First-principles data

- LaScMgGa in #216: r2SCAN meta-GGA wavelength at the reflectance minimum 420 nm, reflectivity at the dip 53 %